First-principles data

A suspended 0.61 nm diameter [110]-oriented nanowire of titanium trialuminide [I4/mmm, No. 139] (D022 structure, 10 atoms per repeat, as Al7Ti3) was studied in PBEsol on rescaled r2SCAN geometries (remark: not checked against measurements), where its excess energy over the bulk crystal (0 K, surplus atoms referred to Ti metal) equals 1.374 eV/atom and its excess energy per nominal surface area (0 K, surplus atoms referred to Ti metal) equals 2.14 J/m².
F on O's site in amorphous InGaZnO4 (cooled at 270 K/ps) (at an O site originally bonded to Ga at 1.88 Å, Ga at 1.91 Å, Zn at 2.09 Å, In at 2.28 Å, Fermi level at the conduction band minimum, against ½F2 and ½O2) was studied in HSE06 (relaxed in HSE06) (remark: a learned potential made the glass; not checked against measurements; one site in one model; may include the glass's own relaxation; the ion has left its site, so it's more like an interstitial near a neutral vacancy; includes a lasting rearrangement of the glass), where its formation energy (charge -1) equals 0.62 eV.
Within optB88-vdW//r2SCAN+rVV10, the reaction N-[C4H8O]* + RuCp2 → N-Ru(C5H5)* + [C4H8O]C5H5* (RuCp2 = bis(cyclopentadienyl)ruthenium) at a full inhibitor layer of butanal (bound by butanal → C4H8O*; 0.9 per nm²) on non-crystalline Si3N4 with 4.3 surface NH2 and 4.3 surface NH per square nanometer (simulation cell cross-section 1.16 nm²) (remark: not checked against measurements; a higher saddle may lie on the way; from a constrained structure, not a true saddle; its edge-sharing tetrahedra may be unusually reactive; one patch of a glass that a learned potential made; the slab has a lower form) is found to have a transition-state energy (relative to the separated reactants) of 2.64 eV and an activation barrier (from the adsorbed state) of 3.71 eV.
Within DFT (r2SCAN), wurtzite-type Al0.67Sc0.33N with yttrium substituted on 16.7% of the cation sites (zero stress, one Al24Sc16Y8N48 special quasirandom structure (SQS)) (remark: the same calculation in r2SCAN+rVV10 missed its lab check) is found to have an electromechanical coupling kt² of 25.1 %.
phenol adsorbed on α-quartz SiO2(0001) with 9.7 geminal silanols per nm² (not dissociated, surface concentration 0.70E14 cm-2) was studied in r2SCAN+rVV10 (remark: this method missed its lab check), where its adsorption energy (negative if bound) equals -0.68 eV.
Within optB88-vdW//rev-vdW-DF2, the reaction NiCp(NO)* + H* → Ni(NO)* + CpH* on Ni-terminated δ-Ni2Si(100) (axes b < a < c) (remark: the same calculation in rev-vdW-DF2 missed its lab check; the saddle is only one stage's, and another may be higher; DFT didn't follow the whole path) is found to have an activation barrier from the separately adsorbed reactants of 0.62 eV.
Within ωB97M-V/SMD//B3LYP-D4, the Si-O bond-breaking step in the aqueous etch of Si(CH3)(OH)2-OSiH3 (low-k organosilicate glass cluster model) by two HF (associative mechanism, not the lowest pathway located, 3 additional explicit waters, preformed etchant complex at 1 mol/L) (remark: this method missed its lab check) is found to have a Gibbs energy barrier at 25 °C (largest rise from the reactants or any minimum reached first) of 73.7 kJ/mol.
Ni2In3 [P-3m1] ((0001) top surface, current along [11-20], single crystal with fully diffuse surfaces) was studied in r2SCAN + a Boltzmann size-effect model (remark: not checked against measurements; its bulk resistivity comes from a calculation that missed its lab check), where its square-wire resistivity at 295 K (5 nm wide) equals 31.2 μΩ cm, its square-wire resistivity at 295 K (10 nm wide) equals 18.8 μΩ cm and its square-wire resistivity at 295 K (20 nm wide) equals 12.4 μΩ cm.
a single Mo adatom at a close-packed step of Mo(110) was studied in RPBE (remark: the same calculation in r2SCAN+rVV10 missed its lab check on barriers), where its hopping barrier on the upper terrace equals 0.603 eV, its hopping barrier along the step's foot equals 0.619 eV, its barrier for descending the step by a hop, from its upper edge equals 1.455 eV, its Ehrlich-Schwoebel barrier by a hop (descent saddle less terrace saddle) equals 1.245 eV, its barrier for descending the step by exchange, from its upper edge equals 0.710 eV and its Ehrlich-Schwoebel barrier by exchange (descent saddle less terrace saddle) equals 0.500 eV.
Ge diffusion along the Σ7 (321)[-111] symmetric tilt grain boundary in fcc Au was studied in RPBE (remark: the same calculation in r2SCAN missed its lab check), where its migration barrier of the pair of substitutional Ge and a vacancy on Au sites (along [-111]) equals 0.41 eV and its migration barrier of the pair of substitutional Ge and a vacancy on Au sites (along [1-45]) equals 0.41 eV.
a free-standing (001) film of 6 cation layers cut from tetragonal (P42/nmc) HfO2 (indexed on a 3.6 × 3.6 × 5.2 Å cell, with 1 × (O replaced by 2 F) on each face per 25 Å² cell) was studied in r2SCAN+rVV10 (remark: not checked against measurements; the film left that phase as it relaxed, and what it became depends on the search), where its mean cation Bader charge in cation layer 1 (counted from the surface, mean of both faces) equals 2.67 e, its mean cation Bader charge in cation layer 2 (counted from the surface, mean of both faces) equals 2.66 e and its mean cation Bader charge in cation layer 3 (counted from the surface, mean of both faces) equals 2.66 e.
Within r2SCAN with HSE06 band edges, tungsten on the aluminum site in B3 aluminum monophosphide (remark: spin-orbit coupling matters here, and is left out; less sure for a partly filled d or f shell) is found to have a transition level above valence band (+1/0) of 1.78 eV and a transition level below conduction band (+1/0) of 0.51 eV.
the antipolar Pbca phase of ZrO2 with In and Nb substituted on 6.25% and 6.25% of the cation sites, respectively (zero stress, one Zr28In2Nb2O64 special quasirandom structure (SQS)) was studied in r2SCAN+rVV10 (remark: not checked against measurements), where its energy relative to the polar Pca21 phase equals -11.4 meV per formula unit.
Within ωB97M-V//ωB97X-D3(BJ), OH⁺ formation by elimination of neutral GaCl2 from gas-phase GaCl2(OH)⁺ (remark: not checked against measurements) is found to have a dissociation energy at 0 K of 5.99 eV.
Within rev-vdW-DF2, the elementary step (CH3)3CNH2* → (CH3)3CNH* + H* on β-Mo2N(001) (Mo/N termination) (remark: not checked against measurements) is found to have a reaction energy (each species adsorbed separately) of -0.25 eV.
the dissociation of adsorbed SiFN(CH3)2 into adsorbed N(CH3)2 and SiF on the Si-terminated C54 TiSi2(111) surface was studied in harmonic transition-state theory on optB88-vdW//rev-vdW-DF2 (remark: the same calculation in rev-vdW-DF2 missed its lab check on barriers), where its log10 of the forward rate constant in s⁻¹ (200 °C) equals 6.7, its log10 of the forward rate constant in s⁻¹ (300 °C) equals 7.8 and its log10 of the forward rate constant in s⁻¹ (400 °C) equals 8.5.